Simulation summary

At the r2SCAN meta-GGA level, As₃H₇O₁₈SiTa₂ [P1, No. 1] shows a formation energy from the elements of -1.76 eV per atom. At the GGA-PBEsol level, Ca2MgWO6 [R3] shows a ρ_calc of 5.48 g/cc. According to r2SCAN+rVV10, Au₂Ca₃Mg₂Te₂ [R3̄m, No. 166] has a net magnetization of 0.00 Bohr magnetons per atom. At the an independent-particle absorption spectrum (PBEsol, shifted to HSE06's gap) level, AgMgS₃Y [P3m1, No. 156] (gap: HSE06, wavelength: 589, thickness: 500) shows a calculated offset of the absorption edge above E_g of 0.50 eV, an optical constant n at 589 nm of 2.56 and a birefringence at 589 nm of 0.018. According to GGA-PBEsol, TbAs [Fm-3m] has an average linear CTE at 300 K from full quasi-harmonic PBEsol calculations of 10.2 ppm/K and a magnitude ratio of negative to positive mode contributions to the CTE at 300 K (PBEsol) of 0.0 %. At the r2SCAN meta-GGA level, KNaZnO2 [C2/m] shows a conduction-band density of states effective mass of 0.37 m0, an effective electron mass m_n* in the direction of lowest mass of 0.34 m0, an electron effective mass in the heaviest direction of 0.40 m0, a vertical energy gap from the conduction band edge to the next band up of 3.75 eV, a density of states effective mass of holes m_dh of 3.84 m0 and a hole effective mass in the lightest direction of 1.87 m0. At the optB86b-vdW level, Na2Ca2N [R-3m] shows a calculated VBM–CBM gap of 0.00 eV. According to r2SCAN meta-GGA, AgCa₂O₆Re [P2₁/c, No. 14] has an atomic volume of 12.8 A^3/atom. At the r2SCAN meta-GGA level, BeCu₂KS₃ [Pmm2, No. 25] shows a calculated VBM–CBM gap of 0.00 eV. At the r2SCAN+rVV10 level, NaLiRa2F6 [Fm-3m] shows a net magnetization of 0.00 Bohr magnetons per atom. At the r2SCAN meta-GGA level, F₂INaO₂ [Cmcm, No. 63] shows a ρ_calc of 3.92 g/cc, a formation energy with respect to competing phases of -68 meV per atom and an energy of cohesion of 3.13 eV per atom. According to r2SCAN meta-GGA, IIrTe [C2/m, No. 12] has a largest principal effective mass of holes of 0.88 m0, a VB1–VB2 splitting at the VBM of 0.50 eV, a minimum energy separation to the next conduction band for states near the CBM of 0.31 eV, a minimum VB1–VB2 splitting over states near the VBM of 0.15 eV and a r2SCAN hole effective mass averaged in the layer plane of 0.57 m0. According to r2SCAN meta-GGA, rock-salt LaTe [Fm-3m] has a net magnetization of 0.00 Bohr magnetons per atom. According to an optimally tuned hybrid with spin-orbit coupling, ThTeO5 [Immm] has a calculated VBM–CBM gap of 4.47 eV. At the r2SCAN meta-GGA level, CsGaI₂O [Pbcm, No. 57] shows an atomic volume of 35.5 A^3/atom. At the anisotropic Eliashberg theory in r2SCAN level, B₃Mo [R3̄m, No. 166] shows an anisotropic Migdal–Eliashberg critical temperature T_c calculated with r²SCAN of 1.2 K.